Relaxed structures from a DFT study of an O vacancy near the interface of amorphous Al2O3 on ZnO(11-20)

They can include metastable forms and reference structures, such as a clean host or a free molecule. Learned potentials proposed many of the starting structures, and made any amorphous part.

A periodic cell (Al50O138Zn64), relaxed in r2SCAN:
252
Lattice="11.2082 0 0 0 10.4233 0 0 0 24.4161" pbc="T T T"
Zn 7.581 2.703 0.294
O 3.978 7.162 0.51
O 9.642 1.754 0.596
O 7.56 4.644 0.625
O 7.594 10.065 0.621
Zn 9.576 10.216 0.613
Zn 3.858 5.168 0.665
O 2.032 9.84 0.696
O 1.907 4.626 0.817
O 9.49 7.277 0.819
Zn 2.045 7.926 0.82
O 3.83 2.08 0.869
Zn 1.923 2.637 0.861
Zn 9.31 5.261 0.947
Zn 7.67 7.976 0.893
Zn 3.767 0.084 1.01
O 6.754 2.103 2.151
Zn 6.67 5.195 2.235
Zn 6.75 0.156 2.339
Zn 10.367 2.524 2.272
O 10.426 4.521 2.338
O 4.763 4.651 2.305
Zn 4.854 7.799 2.293
O 4.916 9.787 2.349
O 10.42 9.764 2.317
Zn 1.07 10.386 2.306
O 1.045 1.943 2.389
Zn 4.917 2.695 2.442
O 1.148 7.188 2.417
O 6.7 7.19 2.35
Zn 10.501 7.812 2.436
Zn 1.043 5.239 2.525
O 9.475 1.946 3.904
O 3.913 1.952 3.939
Zn 7.625 2.616 3.857
O 7.593 4.584 3.893
O 3.91 7.187 3.891
O 2.046 9.794 3.93
O 7.638 9.774 3.884
Zn 9.502 10.397 3.946
Zn 2.036 2.553 3.993
O 2.04 4.529 4.014
Zn 3.886 5.215 3.982
Zn 9.465 5.154 3.987
O 9.495 7.13 3.96
Zn 2.059 7.828 4.04
Zn 7.636 7.793 3.974
Zn 3.919 10.396 3.976
O 6.699 1.935 5.473
Zn 10.421 2.542 5.529
Zn 6.688 5.164 5.537
Zn 4.836 7.771 5.543
O 10.437 9.732 5.542
Zn 6.717 10.382 5.524
O 1.078 1.92 5.577
Zn 4.837 2.57 5.574
O 4.818 4.544 5.574
O 10.43 4.517 5.566
Zn 1.083 5.156 5.627
O 1.092 7.131 5.595
O 6.692 7.138 5.556
Zn 10.434 7.756 5.574
O 4.854 9.744 5.555
Zn 1.09 10.371 5.557
O 9.486 1.892 7.144
Zn 7.625 2.529 7.104
O 3.888 7.123 7.142
O 7.643 9.718 7.132
Zn 3.893 10.368 7.146
O 3.888 1.921 7.171
Zn 2.02 2.546 7.177
O 2.025 4.517 7.227
O 7.618 4.503 7.15
Zn 3.889 5.15 7.206
Zn 9.487 5.122 7.185
O 9.488 7.097 7.168
Zn 7.631 7.744 7.162
Zn 2.029 7.754 7.208
O 2.032 9.729 7.164
Zn 9.506 10.341 7.168
O 6.689 1.888 8.739
Zn 10.421 2.501 8.739
Zn 6.672 5.124 8.744
Zn 10.448 7.733 8.738
Zn 4.824 7.754 8.736
Zn 6.701 10.334 8.73
O 1.088 1.912 8.813
Zn 4.839 2.563 8.757
O 10.425 4.473 8.809
Zn 1.078 5.138 8.825
O 1.096 7.114 8.84
O 6.684 7.099 8.784
O 4.833 9.729 8.761
O 10.44 9.706 8.803
Zn 1.087 10.358 8.757
O 4.801 4.532 8.861
Zn 3.866 0.002 10.296
Zn 7.634 2.505 10.301
Zn 2.072 2.609 10.332
Zn 7.655 7.694 10.338
O 7.642 9.665 10.346
O 9.474 1.796 10.379
O 3.932 1.981 10.417
O 7.616 4.476 10.37
Zn 9.488 5.091 10.399
O 3.893 7.125 10.355
O 9.527 7.078 10.365
Zn 2.043 7.755 10.409
O 2.023 9.726 10.373
Zn 9.516 10.236 10.43
O 1.983 4.577 10.487
Zn 3.882 5.152 10.488
Zn 10.518 2.406 11.843
Zn 4.806 7.797 11.927
O 4.848 9.798 11.915
O 1.168 1.849 12.017
O 6.719 1.855 12.037
O 10.434 4.333 12.041
Zn 6.735 5.057 12.005
Zn 10.443 7.621 11.987
Zn 6.75 10.245 11.975
Zn 1.16 10.271 12.033
Zn 4.796 2.629 12.065
O 6.635 7.076 12.092
O 4.845 4.614 12.223
Zn 1.094 5.182 12.178
O 10.475 9.633 12.175
O 1.173 7.245 12.253
O 9.121 6.548 13.092
O 8.021 9.262 13.203
O 7.958 4.141 13.3
O 2.43 4.258 13.299
O 3.732 6.949 13.319
O 2.53 9.56 13.294
O 3.606 1.702 13.37
Al 7.67 2.437 13.401
Al 2.056 2.55 13.42
Al 7.721 7.535 13.388
Al 4.064 10.418 13.443
O 9.236 1.531 13.525
Al 9.594 4.895 13.552
Al 2.254 7.862 13.586
Al 9.584 9.983 13.737
Al 3.851 5.211 13.766
O 0.082 5.546 14.177
O 0.66 2.782 14.486
O 5.373 10.072 14.497
O 10.989 0.185 14.688
Al 10.434 1.891 14.881
O 6.729 2.053 14.85
O 4.706 4.173 14.948
O 9.928 8.197 14.964
O 1.319 8.149 15.13
Al 11.175 6.994 15.21
O 7.322 7.33 15.164
O 9.74 3.789 15.259
Al 6.625 0.336 15.398
Al 0.476 4.336 15.516
O 3.036 5.913 15.549
O 8.372 10.177 15.58
Al 0.957 9.847 15.761
Al 5.886 3.244 15.946
Al 8.503 8.403 15.898
O 2.264 0.51 15.95
Al 3.433 4.299 16.332
O 6.789 4.821 16.338
Al 6.237 6.544 16.363
O 5.013 7.827 16.426
O 9.841 1.706 16.564
O 1.77 3.756 16.59
O 11.05 5.865 16.552
Al 8.894 3.179 16.746
O 4.349 2.687 16.88
Al 3.54 6.857 17.008
O 6.251 0.086 17.098
Al 3.144 1.377 17.142
Al 9.427 0.066 17.198
O 7.239 2.591 17.239
O 11.1 9.732 17.317
O 4.461 5.364 17.547
O 8.669 8.708 17.599
Al 5.078 9.139 17.761
O 1.92 6.947 17.854
O 3.925 0.008 18.039
O 7.055 6.659 18.015
O 8.975 4.347 18.094
Al 7.297 4.886 18.055
Al 0.418 6.086 18.172
Al 6.995 1.179 18.304
O 4.098 7.853 18.622
O 8.641 0.652 18.695
O 2.207 1.58 18.7
Al 7.613 8.119 18.885
Al 0.038 9.046 18.964
O 2.796 4.167 19.127
Al 4.488 4.54 19.131
O 0.298 4.627 19.076
O 10.713 7.335 19.12
Al 1.327 3.073 19.179
O 6.234 4.119 19.22
O 6.255 9.221 19.204
Al 2.579 7.648 19.34
Al 2.879 0.131 19.444
O 10.867 2.328 19.368
O 1.741 9.196 19.474
Al 9.928 3.9 19.606
O 6.269 1.503 19.957
Al 9.711 1.242 20.159
O 10.432 9.937 20.234
O 8.638 2.742 20.274
O 2.142 6.535 20.545
O 8.193 7.718 20.463
Al 6.989 3.137 20.556
Al 5.794 10.286 20.566
Al 9.819 6.954 20.707
O 9.569 5.193 20.83
O 4.011 10.292 20.807
Al 2.496 4.742 20.896
O 4.317 4.733 20.903
O 1.646 3.12 21
O 6.976 4.437 21.774
O 11.104 7.637 21.769
O 6.768 9.666 21.883
O 1.433 0.172 22.04
O 10.182 1.169 22
Al 10.931 9.927 22.002
O 5.532 6.864 22.147
Al 7.175 7.797 22.146
Al 5.411 5.101 22.216
Al 1.653 7.084 22.226
Al 1.654 1.977 22.291
Al 8.765 4.923 22.484
O 1.993 5.284 22.532
O 2.99 8.266 22.528
Al 3.171 10.119 22.473
O 8.61 6.799 22.678
O 3.327 1.606 22.755
O 8.822 3.282 23.06
Al 10.145 2.269 23.405
Al 4.647 7.922 23.439
O 10.199 9.223 23.454
O 6.172 1.572 23.591
O 0.691 2.752 23.579
O 4.722 4.17 23.561
O 10.355 5.307 23.572
Al 10.274 7.372 23.577
O 4.584 9.797 23.616
Al 4.61 2.396 23.713
Al 6.421 10.168 23.65
O 6.473 8.232 23.819
Al 0.887 5.088 23.859
O 0.898 7.003 23.95

A periodic cell (Al50O138Zn64, charge +2), relaxed in r2SCAN:
252
Lattice="11.2082 0 0 0 10.4233 0 0 0 24.4161" pbc="T T T"
Zn 7.541 2.739 0.282
O 3.968 7.202 0.518
O 9.646 1.791 0.617
Zn 3.85 5.202 0.641
O 7.566 10.091 0.618
Zn 9.552 10.256 0.628
O 7.548 4.653 0.695
Zn 1.897 2.658 0.847
O 1.9 4.653 0.816
O 9.461 7.293 0.824
Zn 2.022 7.943 0.826
O 2.017 9.848 0.785
O 3.805 2.106 0.856
Zn 9.312 5.264 0.917
Zn 7.641 7.995 0.866
Zn 3.759 0.105 0.974
O 6.731 2.111 2.188
Zn 6.734 0.161 2.332
Zn 10.353 2.553 2.281
O 4.745 4.676 2.304
Zn 6.653 5.229 2.264
Zn 4.836 7.825 2.282
O 10.392 9.783 2.35
Zn 1.041 10.411 2.345
O 1.035 1.973 2.4
Zn 4.896 2.715 2.413
O 10.413 4.55 2.359
O 6.689 7.226 2.368
Zn 10.474 7.826 2.431
O 4.893 9.811 2.353
Zn 1.038 5.256 2.51
O 1.124 7.206 2.451
O 3.907 1.971 3.939
O 9.474 1.966 3.934
Zn 7.622 2.634 3.855
O 7.595 4.603 3.921
O 3.908 7.211 3.914
O 7.626 9.795 3.903
Zn 2.032 2.574 3.984
O 2.031 4.553 4.026
Zn 3.876 5.236 3.967
Zn 9.466 5.175 3.996
O 9.492 7.154 3.998
Zn 2.048 7.845 4.049
Zn 7.63 7.813 3.983
O 2.035 9.811 3.975
Zn 3.907 10.412 3.965
Zn 9.49 10.414 3.971
O 6.711 1.948 5.495
Zn 4.851 2.582 5.549
Zn 10.428 2.559 5.542
Zn 6.697 5.184 5.548
Zn 6.716 10.392 5.539
O 1.084 1.935 5.583
O 10.433 4.536 5.595
O 4.827 4.559 5.561
Zn 1.085 5.172 5.631
O 1.099 7.147 5.634
O 6.702 7.158 5.597
Zn 4.843 7.787 5.553
Zn 10.436 7.77 5.603
O 10.43 9.747 5.582
O 4.852 9.759 5.554
Zn 1.083 10.384 5.585
Zn 7.656 2.533 7.107
O 7.647 4.509 7.147
O 7.653 9.722 7.145
Zn 3.899 10.365 7.146
O 3.908 1.92 7.152
O 9.515 1.898 7.172
Zn 2.045 2.547 7.166
O 2.04 4.521 7.235
Zn 9.513 5.128 7.226
Zn 3.901 5.157 7.179
O 3.909 7.13 7.177
O 9.513 7.106 7.224
Zn 2.043 7.754 7.24
Zn 7.652 7.751 7.202
O 2.037 9.728 7.188
Zn 9.514 10.343 7.218
O 6.735 1.876 8.742
Zn 4.888 2.533 8.724
Zn 6.719 5.125 8.743
O 4.858 9.711 8.741
O 1.118 1.893 8.791
Zn 10.453 2.492 8.773
O 4.848 4.509 8.802
Zn 1.102 5.113 8.841
O 6.725 7.097 8.847
Zn 4.863 7.742 8.772
Zn 10.464 7.716 8.814
O 10.445 9.689 8.849
Zn 1.089 10.336 8.786
Zn 6.73 10.318 8.766
O 10.453 4.47 8.856
O 1.125 7.088 8.882
Zn 2.109 2.523 10.325
Zn 7.705 2.472 10.308
O 7.667 4.451 10.329
O 7.684 9.643 10.348
Zn 3.888 10.349 10.302
O 9.548 1.787 10.398
O 3.969 1.913 10.354
Zn 3.926 5.115 10.401
O 9.562 7.034 10.441
O 3.949 7.086 10.412
Zn 2.091 7.716 10.448
Zn 7.697 7.682 10.428
O 2.04 9.675 10.375
O 2.047 4.505 10.491
Zn 9.538 5.046 10.496
Zn 9.556 10.215 10.529
O 4.907 9.715 11.869
O 1.214 1.755 11.966
O 6.797 1.798 11.998
Zn 10.527 2.337 11.965
Zn 4.911 2.462 11.985
Zn 6.808 5.048 11.98
Zn 4.881 7.726 12.014
Zn 6.809 10.18 12.037
O 10.522 4.314 12.135
O 4.891 4.476 12.088
Zn 1.125 5.111 12.12
Zn 10.449 7.602 12.087
Zn 1.168 10.167 12.073
O 6.722 7.025 12.216
O 10.507 9.584 12.22
O 1.21 7.125 12.287
O 7.983 4.114 13.18
O 9.235 6.478 13.237
O 8.078 9.223 13.167
O 2.634 9.43 13.218
O 3.684 1.607 13.293
Al 2.091 2.331 13.404
Al 7.735 2.412 13.393
O 2.449 4.155 13.43
O 3.766 6.776 13.385
Al 4.147 10.32 13.431
O 9.314 1.545 13.455
Al 7.842 7.525 13.538
Al 4.023 5.025 13.571
Al 2.309 7.766 13.603
Al 9.631 4.789 13.691
Al 9.574 9.938 13.919
O 0.684 2.791 14.375
O 5.515 9.975 14.398
O 0.182 5.469 14.476
O 11.069 0.25 14.659
O 6.709 2.01 14.763
Al 10.451 1.959 14.91
O 4.817 4.238 14.918
O 9.954 8.313 14.856
Al 1.452 4.33 15.06
O 1.38 8.132 15.126
O 9.517 3.663 15.15
Al 11.175 7.06 15.18
O 7.492 7.278 15.298
Al 6.741 0.266 15.352
O 8.493 10.338 15.505
O 2.703 5.644 15.684
O 2.346 0.502 15.808
Al 0.986 9.885 15.76
Al 6.042 3.212 15.925
Al 8.948 7.78 16.232
O 2.22 3.261 16.324
O 4.888 7.754 16.306
Al 3.696 4.229 16.375
O 6.773 4.851 16.35
Al 6.217 6.581 16.352
O 10.006 1.754 16.637
O 10.299 6.627 16.671
Al 8.972 3.169 16.76
O 4.586 2.704 16.925
O 6.261 0.044 17.03
Al 3.05 1.593 16.991
Al 3.385 6.824 16.987
Al 9.398 0.09 17.107
O 7.322 2.56 17.163
O 11.089 9.73 17.276
O 4.454 5.426 17.535
O 8.665 8.781 17.624
Al 4.971 9.186 17.639
O 1.696 6.938 17.773
O 3.877 0.11 17.91
Al 7.292 4.938 18.041
O 7.064 6.718 17.989
O 8.95 4.382 18.078
Al 0.098 6.238 18.105
Al 6.974 1.177 18.233
O 3.889 7.916 18.455
O 2.149 1.658 18.619
O 8.631 0.688 18.656
O 0.215 4.653 18.798
Al 7.549 8.209 18.87
Al 11.152 9.136 18.967
O 2.755 4.237 19.066
Al 4.471 4.549 19.106
O 6.119 9.215 19.15
Al 1.29 3.127 19.175
O 6.219 4.15 19.18
O 10.629 7.434 19.232
Al 2.396 7.681 19.245
Al 2.841 0.186 19.306
O 10.855 2.391 19.447
O 1.663 9.27 19.424
Al 9.902 3.94 19.577
O 6.245 1.523 19.895
Al 9.663 1.289 20.157
O 8.608 2.791 20.269
O 10.376 10.002 20.271
Al 6.952 3.156 20.507
O 2.104 6.594 20.521
O 8.101 7.775 20.459
Al 5.719 10.319 20.499
O 3.935 10.351 20.727
O 9.59 5.235 20.809
Al 9.733 7.028 20.789
Al 2.489 4.821 20.871
O 4.301 4.75 20.871
O 1.621 3.218 20.982
O 6.957 4.461 21.742
O 11.076 7.684 21.814
O 6.679 9.709 21.846
O 10.136 1.224 22.031
Al 10.896 9.994 22.03
O 1.393 0.239 22.07
O 5.492 6.89 22.147
Al 7.123 7.84 22.109
Al 5.392 5.128 22.19
Al 1.629 7.138 22.217
Al 1.632 2.047 22.262
Al 8.754 4.946 22.438
Al 3.145 10.173 22.402
O 2.01 5.347 22.526
O 2.96 8.32 22.527
O 8.605 6.84 22.625
O 3.309 1.667 22.719
O 8.793 3.339 23.103
Al 10.125 2.323 23.42
Al 4.608 7.965 23.422
O 10.185 9.266 23.49
O 6.153 1.612 23.614
O 0.679 2.835 23.569
O 4.715 4.207 23.553
O 10.346 5.346 23.564
Al 10.278 7.412 23.588
O 4.547 9.85 23.596
Al 6.393 10.207 23.623
Al 4.586 2.433 23.695
Al 0.885 5.101 23.834
O 6.449 8.274 23.797
O 0.891 7.023 23.97

A periodic cell (Al50O138Zn64, charge +2), relaxed in r2SCAN:
252
Lattice="11.2082 0 0 0 10.4233 0 0 0 24.4161" pbc="T T T"
Zn 7.565 2.707 0.287
O 3.971 7.175 0.519
O 9.652 1.751 0.61
O 7.589 10.059 0.635
Zn 9.573 10.212 0.611
O 7.558 4.622 0.694
Zn 3.853 5.178 0.652
O 1.901 4.632 0.825
O 9.48 7.268 0.828
Zn 2.025 7.923 0.822
O 2.025 9.828 0.784
O 3.815 2.088 0.877
Zn 1.907 2.638 0.865
Zn 9.316 5.245 0.921
Zn 7.659 7.959 0.873
Zn 3.766 0.086 0.979
O 6.734 2.093 2.194
Zn 6.74 0.145 2.336
Zn 10.352 2.528 2.274
O 4.745 4.658 2.317
Zn 6.653 5.206 2.258
Zn 4.839 7.808 2.281
O 10.401 9.764 2.345
Zn 1.047 10.396 2.343
O 1.035 1.957 2.413
Zn 4.902 2.698 2.434
O 10.414 4.525 2.36
O 1.131 7.186 2.444
O 6.689 7.201 2.365
Zn 10.484 7.809 2.431
O 4.897 9.795 2.36
Zn 1.035 5.237 2.519
O 9.469 1.955 3.93
Zn 7.616 2.623 3.863
O 7.587 4.591 3.922
O 3.902 7.202 3.907
O 7.623 9.784 3.911
O 3.898 1.963 3.954
Zn 2.024 2.566 4.002
O 2.023 4.544 4.04
Zn 3.867 5.228 3.973
Zn 9.457 5.164 3.988
O 9.486 7.142 3.987
Zn 2.044 7.837 4.044
Zn 7.626 7.802 3.976
O 2.032 9.803 3.977
Zn 3.903 10.405 3.965
Zn 9.486 10.404 3.955
O 6.692 1.947 5.498
Zn 10.415 2.558 5.538
Zn 6.675 5.182 5.538
Zn 4.828 7.787 5.547
Zn 6.702 10.393 5.536
O 1.071 1.938 5.604
Zn 4.832 2.582 5.568
O 10.418 4.534 5.588
O 4.806 4.558 5.576
Zn 1.07 5.17 5.642
O 1.086 7.146 5.623
O 6.685 7.156 5.58
Zn 10.426 7.769 5.589
O 10.422 9.746 5.569
O 4.839 9.759 5.561
Zn 1.072 10.387 5.58
Zn 7.628 2.54 7.112
O 7.617 4.514 7.142
O 7.633 9.733 7.149
Zn 3.88 10.377 7.145
O 3.881 1.931 7.169
O 9.49 1.907 7.166
Zn 2.017 2.559 7.198
Zn 9.483 5.136 7.206
Zn 3.87 5.166 7.188
O 3.885 7.139 7.162
O 9.487 7.114 7.2
Zn 2.022 7.767 7.23
Zn 7.629 7.76 7.18
O 2.018 9.742 7.189
Zn 9.494 10.353 7.19
O 2.01 4.531 7.256
O 6.693 1.89 8.743
Zn 4.845 2.556 8.748
Zn 6.667 5.138 8.723
O 4.83 9.729 8.747
O 1.091 1.923 8.837
Zn 10.424 2.515 8.762
O 4.798 4.529 8.826
O 10.42 4.487 8.83
O 6.687 7.111 8.809
Zn 10.444 7.728 8.783
Zn 4.824 7.757 8.762
O 10.43 9.704 8.818
Zn 6.698 10.335 8.76
Zn 1.07 10.368 8.78
Zn 1.073 5.13 8.87
O 1.097 7.107 8.858
Zn 7.658 2.492 10.309
O 7.624 4.466 10.303
Zn 3.86 10.389 10.297
O 9.499 1.789 10.383
O 3.924 1.949 10.383
Zn 2.064 2.574 10.392
Zn 3.858 5.137 10.429
O 3.896 7.109 10.383
O 9.53 7.075 10.409
Zn 2.039 7.748 10.434
Zn 7.662 7.698 10.376
O 2.015 9.718 10.371
O 7.64 9.665 10.361
O 1.977 4.549 10.54
Zn 9.493 5.082 10.453
Zn 9.517 10.223 10.465
Zn 10.519 2.374 11.895
Zn 6.745 5.062 11.939
O 4.851 9.749 11.881
O 6.748 1.816 12.012
Zn 4.845 2.513 12.024
Zn 4.789 7.757 11.991
Zn 6.754 10.197 12.043
O 1.181 1.808 12.065
O 10.44 4.307 12.055
O 4.849 4.52 12.113
O 6.634 7.059 12.116
Zn 10.431 7.599 12.075
Zn 1.176 10.227 12.068
Zn 1.081 5.144 12.245
O 1.187 7.222 12.227
O 10.495 9.622 12.174
O 9.135 6.507 13.143
O 7.932 4.147 13.152
O 8.088 9.213 13.171
O 3.642 1.657 13.348
O 2.584 9.479 13.257
Al 7.7 2.454 13.378
O 2.442 4.194 13.444
O 3.715 6.826 13.388
Al 7.735 7.504 13.432
Al 4.096 10.369 13.441
O 9.262 1.528 13.458
Al 2.06 2.443 13.511
Al 9.598 4.834 13.611
Al 3.966 5.072 13.612
Al 2.247 7.802 13.595
Al 9.577 10.061 13.727
O 0.167 5.535 14.161
O 5.498 10.039 14.376
O 0.652 2.87 14.504
O 10.991 0.225 14.671
O 6.734 2.055 14.792
Al 10.424 1.988 14.9
O 4.845 4.316 14.944
O 9.479 3.69 15.103
O 1.342 8.123 15.134
O 9.958 8.084 15.097
O 7.284 7.378 15.188
Al 0.009 6.915 15.284
Al 6.669 0.347 15.363
Al 1.19 4.489 15.381
O 8.428 10.191 15.526
O 2.722 5.687 15.721
Al 0.964 9.862 15.742
O 2.279 0.546 15.81
Al 8.51 8.412 15.931
Al 6.042 3.26 15.954
O 4.88 7.791 16.347
O 2.164 3.318 16.447
Al 3.665 4.244 16.361
O 6.861 4.861 16.367
Al 6.177 6.555 16.369
O 0.078 5.671 16.546
O 9.912 1.753 16.595
Al 8.939 3.224 16.732
O 4.564 2.699 16.877
O 6.275 0.058 17.04
Al 3.02 1.607 16.998
Al 3.451 6.841 17.033
Al 9.469 0.113 17.199
O 7.317 2.561 17.193
O 11.135 9.76 17.312
O 4.519 5.421 17.521
O 8.681 8.775 17.617
Al 5.021 9.184 17.692
O 3.876 0.074 17.886
O 1.886 7.025 17.901
O 7.038 6.745 17.999
O 9.019 4.391 18.093
Al 7.363 4.99 18.072
Al 0.433 6.077 18.202
Al 6.994 1.172 18.267
O 4.097 7.89 18.604
O 8.65 0.678 18.694
O 2.194 1.633 18.651
Al 7.595 8.201 18.883
Al 0.048 9.063 18.959
O 2.815 4.216 19.08
O 0.334 4.626 19.121
Al 4.525 4.565 19.117
O 10.697 7.343 19.098
Al 1.343 3.073 19.242
O 6.28 4.177 19.191
O 6.225 9.29 19.167
Al 2.902 0.179 19.325
O 10.888 2.337 19.43
Al 2.595 7.717 19.372
O 1.747 9.255 19.482
Al 9.943 3.907 19.618
O 6.27 1.541 19.924
Al 9.703 1.249 20.169
O 10.431 9.94 20.244
O 8.649 2.765 20.287
Al 6.996 3.162 20.517
O 2.164 6.568 20.55
O 8.17 7.745 20.459
Al 5.781 10.33 20.542
Al 9.806 6.981 20.687
O 3.993 10.337 20.746
O 9.561 5.219 20.819
O 4.339 4.733 20.887
Al 2.523 4.779 20.884
O 1.718 3.139 21.017
O 6.978 4.437 21.771
O 11.094 7.633 21.768
O 6.734 9.688 21.874
O 10.157 1.171 22.021
Al 10.926 9.941 22.013
O 1.42 0.194 22.088
Al 7.16 7.811 22.133
Al 5.417 5.106 22.213
O 5.52 6.869 22.154
Al 1.648 7.099 22.226
Al 1.669 1.991 22.303
Al 3.176 10.139 22.416
Al 8.757 4.934 22.457
O 2.009 5.303 22.53
O 2.985 8.287 22.521
O 8.587 6.805 22.685
O 3.34 1.613 22.759
O 8.822 3.313 23.1
Al 10.139 2.279 23.413
Al 4.631 7.935 23.431
O 10.199 9.218 23.466
O 6.172 1.58 23.637
O 0.691 2.785 23.581
O 4.727 4.181 23.568
O 10.357 5.323 23.569
Al 10.267 7.367 23.57
O 4.569 9.814 23.609
Al 6.414 10.174 23.648
Al 4.609 2.406 23.721
Al 0.891 5.08 23.843
O 6.459 8.248 23.816
O 0.897 7.006 23.954
